Calculated properties

Within HSE06, MgCdHg2Se4 (space group R3m) (R3m order with 40% unlike pairs) is found to have an a-axis lattice constant of 4.332 Å, a c-axis length of 42.20 Å, a mass density of 6.202 g/cm3 and an average nearest-neighbor distance of 2.635 Å.
Within r2SCAN, RhCo3Ag2 (space group Amm2) is found to have an a-axis lattice constant of 4.393 Å, a b lattice parameter of 7.965 Å, a c-axis length of 4.702 Å, a mass density of 10.00 g/cm3 and an average nearest-neighbor distance of 2.561 Å.